crystal	system	functional	remark	change in adsorption energy from the clean surface (positive if weaker) [eV]
NH3 adsorbed on Mo(110) with a precoverage of 1.7 (CH3)3CN nm⁻²	1.75 nm² cell	RPBE//rev-vdW-DF2	the same calculation in rev-vdW-DF2 missed its lab check on clean surfaces; the clean surface's cell may differ in width	0.04
O3 adsorbed on Ir(111) precovered with 9.7 O per nm²	1.03 nm² cell	rev-vdW-DF2	this method missed its lab check on clean surfaces; the layer rearranges into a higher form than its reference, and a lower one may exist; it may split as it lands; an adsorbed state may be short-lived; the search may have missed a lower arrangement of the layer	1.09